We ran r2SCAN+rVV10 on La4SbAsSe2 [P2/m] and found that its C44 is 57.6 GPa, its C55 is 56.8 GPa, its C66 is 41.0 GPa, its C15 is -24.5 GPa, its C25 is 22.9 GPa and its C35 is -0.2 GPa. We ran r2SCAN+rVV10 on monoclinic C₁₀H₈N₆ [P2₁] and found that its C46 is 0.4 GPa. When monoclinic Au₄GaGe [P2/m] is calculated with r²SCAN, the C11 is 95.7 GPa, the C12 is 83.5 GPa, the C13 is 105 GPa, the C22 is 109 GPa, the C23 is 94.7 GPa and the C33 is 217 GPa. When triclinic C₁₂H₂₆S₂ [P-1] is calculated with r2SCAN+rVV10, the C44 is 16.4 GPa, the C55 is 12.1 GPa, the C66 is 4.8 GPa, the C14 is 2.5 GPa, the C15 is -0.6 GPa and the C16 is -1.2 GPa. When monoclinic Si(NH₃)₂F₄ [P2₁/c] is calculated with r2SCAN+rVV10, the C46 is -6.0 GPa. When monoclinic Y₂O(CN₂)₂ [C2/c] is calculated with r²SCAN, the C44 is 58.8 GPa, the C55 is 58.3 GPa, the C66 is 45.0 GPa, the C15 is 12.6 GPa, the C25 is 3.0 GPa and the C35 is 1.1 GPa. When orthorhombic SrRhAs₂ [Cmcm] is calculated with r²SCAN, the C11 is 119 GPa, the C12 is 54.1 GPa, the C13 is 63.8 GPa, the C22 is 141 GPa, the C23 is 65.9 GPa and the C33 is 136 GPa. When Ba2Pd6GeB [R-3m] is calculated with r²SCAN, the C11 is 125 GPa, the C12 is 76.9 GPa, the C13 is 86.7 GPa, the C33 is 135 GPa, the C44 is 25.3 GPa and the C14 is -7.7 GPa. We ran r2SCAN+rVV10 on In(TeO3)Br [P21/c] and found that its C46 is -6.5 GPa. When monoclinic cadmium hydroxide [Cm] is calculated with r²SCAN, the C44 is 22.2 GPa, the C55 is 28.9 GPa, the C66 is 23.3 GPa, the C15 is 4.5 GPa, the C25 is 1.2 GPa and the C35 is -12.3 GPa. We ran r2SCAN+rVV10 on tetragonal AuAlSe₂ [P4₂/m] and found that its C11 is 23.5 GPa, its C12 is 13.5 GPa, its C13 is 10.0 GPa, its C33 is 64.9 GPa, its C44 is 6.5 GPa and its C66 is 11.1 GPa. When monoclinic Ca₂PdGa₂ [C2/m] is calculated with r²SCAN, the C11 is 70.1 GPa, the C12 is 44.8 GPa, the C13 is 39.0 GPa, the C22 is 92.1 GPa, the C23 is 43.6 GPa and the C33 is 86.3 GPa. When Ta4Mo3Ir [Pmmm] is calculated with r²SCAN, the C11 is 391 GPa, the C12 is 185 GPa, the C13 is 180 GPa, the C22 is 385 GPa, the C23 is 202 GPa and the C33 is 386 GPa. We ran r²SCAN on ScRhGa3 [Pm-3m] and found that its C11 is 177 GPa, its C12 is 99.3 GPa and its C44 is 73.7 GPa. We ran r²SCAN on α-lithium aluminate and found that its C11 is 441 GPa, its C12 is 92.9 GPa, its C13 is 29.5 GPa, its C33 is 274 GPa, its C44 is 69.9 GPa and its C14 is -28.1 GPa. When monoclinic TaNbNiP [P2₁/m] is calculated with r²SCAN, the C46 is -16.0 GPa.